Calculated properties

Task: estimate the r²SCAN result for rhombohedral sodium copper selenide NaCu₆Se₄ (#166).
Answer: DOS(E_F) 0.34 per eV per atom

Q: What does r²SCAN give for AuSc4Se2S (P2/m)?
A: The DOS(E_F) is 0.58 per eV per atom.

Q: What does r²SCAN give for tetragonal iron rhodium zinc silicide FeRh₄Zn₂Si (#123)?
A: The DOS(E_F) is 0.16 per eV per atom.

Task: estimate the r²SCAN result for monoclinic lanthanum zirconium germanide La₂Zr₃Ge₄ (#14).
Answer: DOS(E_F) 0.61 per eV per atom

Q: What does r²SCAN give for orthorhombic AcNiGa₂ intermetallic (#65)?
A: The DOS(E_F) is 0.68 per eV per atom.

Task: estimate the r²SCAN result for tetragonal Hf₃In intermetallic (#139).
Answer: DOS(E_F) 0.74 per eV per atom

Task: estimate the r²SCAN result for tetragonal ytterbium technetium rhodium silicide YbTcRhSi₂ (#119).
Answer: DOS(E_F) 1.02 per eV per atom

Q: What does r²SCAN give for tetragonal Nb₄W₃Mn intermetallic (#123)?
A: The DOS(E_F) is 0.65 per eV per atom.

Q: What does r²SCAN give for orthorhombic lanthanum nickel rhodium germanide La₃Ni₂Rh₂Ge₄ (#71)?
A: The DOS(E_F) is 0.55 per eV per atom.

Q: What does r²SCAN give for monoclinic palladium gold selenide Pd₄AuSe (#15)?
A: The DOS(E_F) is 0.57 per eV per atom.

Task: estimate the r²SCAN result for MgRhAl2 (Cmcm).
Answer: DOS(E_F) 0.38 per eV per atom

Task: estimate the r²SCAN result for monoclinic Ti₇Bi₃ intermetallic (#12).
Answer: DOS(E_F) 0.71 per eV per atom

Task: estimate the r2SCAN+rVV10 result for orthorhombic Ca₃Pd₂Bi₃ intermetallic (#63).
Answer: DOS(E_F) 0.31 per eV per atom

Task: estimate the r²SCAN result for Pd3Ag2Au6 (C2/m).
Answer: DOS(E_F) 0.24 per eV per atom

Task: estimate the r²SCAN result for Y5MgS6 (C2/m).
Answer: DOS(E_F) 0.34 per eV per atom

Task: estimate the r2SCAN+rVV10 result for rhombohedral manganese indium tin selenide MnIn₄SnSe₈ (#160).
Answer: DOS(E_F) 0.078 per eV per atom

Q: What does r²SCAN give for monoclinic Hf₂Zr₃Rh₂ intermetallic (#12)?
A: The DOS(E_F) is 1.18 per eV per atom.

Task: estimate the r²SCAN result for Y2NiRh2 (Immm).
Answer: DOS(E_F) 0.47 per eV per atom

Q: What does r²SCAN give for TiVSb (Pmmn)?
A: The DOS(E_F) is 0.41 per eV per atom.

Task: estimate the r²SCAN result for trigonal calcium aluminum silicide CaAlSi₂ (#164).
Answer: DOS(E_F) 0.16 per eV per atom

Q: What does r2SCAN+rVV10 give for monoclinic nickel iron telluride Ni₂FeTe₃ (#11)?
A: The DOS(E_F) is 0.55 per eV per atom.

Task: estimate the r²SCAN result for tetragonal Sc₃Ga₂ intermetallic (#127).
Answer: DOS(E_F) 0.67 per eV per atom

Task: estimate the r²SCAN result for monoclinic CoAsTe (#14).
Answer: DOS(E_F) 0.12 per eV per atom

Task: estimate the r²SCAN result for CrCoIr3 (P-1).
Answer: DOS(E_F) 0.72 per eV per atom

Task: estimate the r²SCAN result for orthorhombic strontium tin silicide Sr₂SnSi₂ (#65).
Answer: DOS(E_F) 0.30 per eV per atom

Q: What does r²SCAN give for monoclinic Ca₈IrBi₂ intermetallic (#12)?
A: The DOS(E_F) is 0.38 per eV per atom.

Task: estimate the r2SCAN+rVV10 result for monoclinic cobalt tin telluride CoSn₃Te (#4).
Answer: DOS(E_F) 0.41 per eV per atom

Task: estimate the r²SCAN result for monoclinic cerium niobium rhenium nitride Ce₂NbReN₆ (#14).
Answer: DOS(E_F) 0.53 per eV per atom

Q: What does r²SCAN give for tetragonal Ti₃VZn₂ intermetallic (#123)?
A: The DOS(E_F) is 0.56 per eV per atom.

Task: estimate the r²SCAN result for orthorhombic titanium gold boride TiAuB (#63).
Answer: DOS(E_F) 0.36 per eV per atom

Q: What does r²SCAN give for trigonal Ba₇Ca₂ intermetallic (#162)?
A: The DOS(E_F) is 0.78 per eV per atom.

Q: What does r2SCAN+rVV10 give for TlSe-type In₀.₅Ga₀.₅Se?
A: The DOS(E_F) is 0.030 per eV per atom.